Computed values

| Compound | Symmetry | Case | Functional | Result |
|---|---|---|---|---|
| In4ScAlAs2N4 | No. 156 | - | PBE+rVV10L | N(E) within ~0.4 eV of E_F 0.239 states/eV per atom |
| CaZnBiF(100) | No. 129 | 8.4 Å slab | DFT (PBEsol) | surface energy 0.46 J m⁻² |